Computed values

GGA-PBEsol run on V2MoO6 (#136), (100) surface plane, 9.3 Å thick film finished: E_vac − EF = 5.6 eV
BEEF-vdW run on CuZrI6 (#5), neutral Zr vacancy, 32-atom host supercell, chemical potentials taken from the elemental phases (remark: doubtful: it includes the strain energy of another functional's geometry) finished: ΔEf = 6.0 eV